Calculated properties

When a freestanding (011)-oriented Hf0.5Zr0.5O2 thin film 8 cation layers thick, cut from the ferroelectric orthorhombic Pca2_1 phase (polar axis c, Hf and Zr in alternate planes, at -1.5% biaxial strain, bare) is calculated with HSE06 on r2SCAN+rVV10 geometries (remark: not checked against measurements; it may have no barrier to the lower form; only metastable; the k-mesh can miss a band edge), the ionisation energy (polarization's positive face) is 5.01 eV, the ionisation energy (polarization's negative face) is 7.19 eV, the electron affinity (polarization's positive face) is 1.47 eV, the electron affinity (polarization's negative face) is 3.64 eV and the computed band gap (counting any surface states) is 3.5 eV.